- TaLaSrBaO6 (Cm, no. 8): optB88-vdW (remark: doubtful: the cell and its end members may not have kept one structure) alloy formation enthalpy from the C2/m parent compounds Ba2LaTaO6 and Sr2LaTaO6 5.768 meV atom⁻¹